bixbyite In2O3, N interstitial defect, charge +2, spin 1/2, about C1 symmetry, nucleus: In with 6 O at 2.09 to 2.27 Å, 2.6 Å from the atom with the most spin
functional: PBEsol on HSE06 geometries
remark: the isotropic part lacks core polarization
¹¹⁵In isotropic hyperfine constant: 130 MHz
b(¹¹⁵In) (A∥ = a + 2b): 4.12 MHz

ZB InP, P on the In site paired with P on the In site, charge +1, spin 1/2, about C1 symmetry, nucleus: In with 4 P at 2.54 to 2.67 Å, 2.55 Å from the atom with the most spin
functional: HSE06
remark: this charge is never the stable one; the isotropic part lacks core polarization
¹¹⁵In isotropic hyperfine constant: 175 MHz
b(¹¹⁵In) (A∥ = a + 2b): 11.1 MHz

InGaZnO4 (P2/m), vanadium (V, which isn't a vacancy) on Ga's site, Ga and Zn ordered in rows, charge 0, spin 1, about Cs symmetry, nucleus: In with 6 O at 2.15 to 2.21 Å, 3.63 Å from the atom with the most spin, mean of 2 alike
functional: DD-PBE0 on HSE06 geometries
remark: the isotropic part lacks core polarization
¹¹⁵In isotropic hyperfine constant: 25.5 MHz
b(¹¹⁵In) (A∥ = a + 2b): 0.99 MHz